r²SCAN predicts that MoMnIr<sub>6</sub> (P4/mmm) has a mean Bader atomic volume of molybdenum of 11.3 Å^3, a mean Bader atomic volume of manganese of 9.2 Å^3 and a mean Bader atomic volume of iridium of 15.6 Å^3. r²SCAN gives Ba<sub>3</sub>GaO<sub>5</sub> (I4/mcm) a mean Bader atomic volume of barium of 22.9 Å^3, a mean Bader atomic volume of gallium of 8.9 Å^3 and a mean Bader atomic volume of oxygen of 15.4 Å^3. r²SCAN predicts that Sc<sub>2</sub>CH<sub>2</sub> (P-3m1) has a mean Bader atomic volume of scandium of 9.9 Å^3, a mean Bader atomic volume of carbon of 17.3 Å^3 and a mean Bader atomic volume of hydrogen of 8.4 Å^3. r²SCAN predicts that Fe<sub>5</sub>Pd<sub>6</sub>Au (Immm) has a mean Bader atomic volume of iron of 11.0 Å^3, a mean Bader atomic volume of palladium of 16.1 Å^3 and a mean Bader atomic volume of gold of 18.1 Å^3. r²SCAN predicts that SrCa2 (Pmmn) has a mean Bader atomic volume of strontium of 41.3 Å^3 and a mean Bader atomic volume of calcium of 50.0 Å^3. r²SCAN predicts that Zn4GaSn (F-43m) has a mean Bader atomic volume of zinc of 15.3 Å^3, a mean Bader atomic volume of gallium of 19.5 Å^3 and a mean Bader atomic volume of tin of 23.6 Å^3. r²SCAN predicts that Y<sub>10</sub>NiCd<sub>3</sub> (P6<sub>3</sub>/mmc) has a mean Bader atomic volume of yttrium of 23.0 Å^3, a mean Bader atomic volume of nickel of 33.5 Å^3 and a mean Bader atomic volume of cadmium of 39.2 Å^3. r²SCAN gives Ca2Rh4PdSb3 (P-4m2) a mean Bader atomic volume of calcium of 14.0 Å^3, a mean Bader atomic volume of rhodium of 21.5 Å^3, a mean Bader atomic volume of palladium of 19.4 Å^3 and a mean Bader atomic volume of antimony of 23.1 Å^3. r²SCAN+rVV10 gives K<sub>3</sub>NbS<sub>4</sub> (Pnma) a mean Bader atomic volume of potassium of 21.9 Å^3, a mean Bader atomic volume of niobium of 14.3 Å^3 and a mean Bader atomic volume of sulfur of 37.3 Å^3. r²SCAN gives NiCrTiS4 (Imma) a mean Bader atomic volume of nickel of 12.8 Å^3, a mean Bader atomic volume of chromium of 9.6 Å^3, a mean Bader atomic volume of titanium of 9.0 Å^3 and a mean Bader atomic volume of sulfur of 22.1 Å^3. r²SCAN+rVV10 gives NaCdSb (Pnma) a mean Bader atomic volume of sodium of 10.4 Å^3, a mean Bader atomic volume of cadmium of 25.2 Å^3 and a mean Bader atomic volume of antimony of 43.6 Å^3. r²SCAN gives Er<sub>2</sub>Ni<sub>3</sub>B<sub>6</sub> (Cmmm) a mean Bader atomic volume of erbium of 13.0 Å^3, a mean Bader atomic volume of nickel of 11.2 Å^3 and a mean Bader atomic volume of boron of 8.9 Å^3.